Simulation summary

The Au_Al defect in ordered In₀.₇₅Al₀.₂₅As (#215) (atomically ordered alloy) was studied in r²SCAN+rVV10 with HSE06 band edges (remark: spin-orbit coupling matters here, and is left out; less sure for a partly filled d or f shell; a charge may not be stable), where its transition level above valence band (-1/-2) equals 0.84 eV and its transition level below conduction band (-1/-2) equals 0.19 eV.
The V_O–Mg_Al pair in theta-aluminum oxide (#12) (most stable configuration of each charge state) was studied in DD-r²SCAN (remark: its two charges lie on unlike sites or axes; not checked against measurements), where its transition level above valence band (+1/-1) equals 4.95 eV, its pressure coefficient of the transition level's height above the valence band (+1/-1) equals -8 meV/GPa and its pressure coefficient of the transition level's depth below the conduction band (+1/-1) equals 53 meV/GPa.